Calculated properties

LDA run on tetragonal In2SnS (space group I-42d), ε_biax = +1.5% in the (001) plane (remark: without LO-TO splitting) finished: top optical phonon = 233 cm⁻¹
r2SCAN run on rhombohedral LaIrH6 (space group R-3m), ε_biax = +2.4% in the (11-20) plane (remark: without LO-TO splitting) finished: top optical phonon = 2141 cm⁻¹
DD-RSH-CAM run on monoclinic thallium(I) iodide (space group P21/m) finished: calculated band gap = 2.81 eV [measured: TlI (Cmcm): band gap 2.8 eV]
HSE06 run on orthorhombic VNb2 (space group Cmmm) finished: lowest optical phonon at the zone centre (negative if imaginary) = 106.5 cm⁻¹
PET-OMAD-S (machine-learned potential) run on monoclinic BeCu2GeSeS3 (space group Cm) finished: energy of formation = -0.49 eV per atom
GW (G0W0@HSE06) run on monoclinic K2LaBiSe4 (space group P2/m) finished: calculated band gap = 2.85 eV
PBEsol run on orthorhombic SrAgGa (space group Imm2) finished: volume = 23.5 Å³ per atom
HSE06 run on rhombohedral KYSSe (space group R3m) finished: calculated smallest direct gap = 3.796 eV
HSE06 run on cubic RbPN2 (space group Fd-3m) finished: volume = 13.1 Å³ per atom
PBEsol run on La2O3 (space group Pnma) finished: static permittivity = 36.1 [measured: La2O3 (hexagonal, P-3m1): static permittivity 30]
PBEsol run on monoclinic LaAl2In3Te6 (space group Cm) finished: shear modulus (Hill average) = 15.39 GPa, Young's modulus (Hill average) = 40.53 GPa, highest zone-centre vibration of the computed cell = 239.4 cm⁻¹, energy of mixing from LaInTe2 and AlInTe2 in the R3m structure = 39.71 meV/atom, Poisson's ratio (Hill average) = 0.317, longitudinal speed of sound in a polycrystal = 3.078 km/s
r2SCAN run on tetragonal MgCdS2 (space group I41/amd) finished: calculated band gap = 1.36 eV